Calculations on Ta4Ni3P4 in Pm with r²SCAN yield a mass density of 11.45 g/cm³, an energy relative to competing phases of 25 meV atom⁻¹, a cohesive energy of 6.19 eV/atom and a N(EF) of 0.13 per eV per atom.